{"formula": "diamond cubic silicon", "sg": "Fd3̄m", "case": "Te_Si–V_Si center, charge +1, spin 1/2, about Cs symmetry, nucleus: Si with 3 Si at 2.34 Å, with the most spin", "xc": "PBEsol on HSE06 geometries", "net unpaired spin inside the atomic Voronoi polyhedron [electrons]": 0.387}